{"formula": "an O vacancy with added N near the interface of amorphous HfO2 on monolayer WS2", "case": "1.1 Å into the amorphous HfO2 from interface 1", "xc": "HISS", "remark": "one site in one model; the defect moves or rebonds away from this site; a lower structure may be missing; not checked against measurements", "ΔE_pass vs. N2 molecules, Fermi level at the monolayer WS2 midgap (exothermic < 0) [eV]": 2.79, "passivation reaction energy (negative if exothermic) from NH3, releasing 3/2 H2 (Fermi level at mid-gap of monolayer WS2) [eV]": 4.01}
{"formula": "a regular Si-Si bond with added N near the interface of SiO2 on Si0.5Ge0.5(001) strained to Si", "case": "1.6 Å into the Si0.5Ge0.5 from interface 1", "xc": "r²SCAN", "remark": "one site in one model; the defect moves or rebonds away from this site; not checked against measurements", "passivation reaction energy E_r (products minus reactants) using N2 molecules as the reference, with the Fermi level halfway between the Si0.5Ge0.5 band edges [eV]": -1.39, "energy of passivation by NH3 with release of 3/2 H2 (exothermic if negative), Fermi level at mid-gap of Si0.5Ge0.5 [eV]": -0.40}
{"formula": "V_O–N pair near the Al2O3/Al0.25Ga0.75N(0001) heterointerface", "case": "0.8 Å into amorphous Al2O3 from interface 1 (Ga face, (0001), of Al0.25Ga0.75N)", "xc": "r²SCAN", "remark": "one site in one model; a nearby site is lower; a lower state of another sort isn't counted; a lower structure may be missing; not checked against measurements", "passivation reaction energy E_r (products minus reactants) using N2 molecules as the reference, with the Fermi level halfway between the Al0.25Ga0.75N band edges [eV]": 0.19, "energy of passivation by NH3 with release of 3/2 H2 (exothermic if negative), Fermi level at mid-gap of Al0.25Ga0.75N [eV]": 1.18}
{"formula": "V_O + N near the interface of a-HfO2 on a-SiO2", "case": "2.7 Å deep in a-HfO2, measured from interface 1", "xc": "r²SCAN", "remark": "one site in one model; includes a wider rearrangement of the stack; a lower structure may be missing; not checked against measurements", "passivation reaction energy referenced to N2 molecules, with the Fermi level at mid-gap of amorphous HfO2 (negative = exothermic) [eV]": 0.15, "E_reaction (passivation by NH3, −3/2 H2) at E_F = E_midgap of a-HfO2, negative for exothermic [eV]": 1.14}
{"formula": "an O vacancy with added N near the interface of SiO2 on the polar faces of Al0.25Ga0.75N", "case": "1.0 Å into the amorphous SiO2 from interface 1, the metal face, (0001), of Al0.25Ga0.75N against SiO2", "xc": "HISS", "remark": "one site in one model; includes a wider rearrangement of the stack; not checked against measurements", "passivation reaction energy E_r (products minus reactants) using N2 molecules as the reference, with the Fermi level halfway between the Al0.25Ga0.75N band edges [eV]": 0.34, "energy of passivation by NH3 with release of 3/2 H2 (exothermic if negative), Fermi level at mid-gap of Al0.25Ga0.75N [eV]": 1.57}
{"formula": "an O vacancy with added N near the interface of SiO2 on Si(001) (model 3)", "case": "0.3 Å into the Si from interface 1", "xc": "HISS", "remark": "one site in one model; includes a wider rearrangement of the stack; its depth differs with its charge; not checked against measurements", "passivation reaction energy ΔE_r (products minus reactants, N2 molecules as the atom reservoir, E_F at mid-gap of Si) [eV]": -1.04, "reaction energy for passivation by NH3 with release of 3/2 H2 (E_F at Si mid-gap, negative = exothermic) [eV]": 0.18}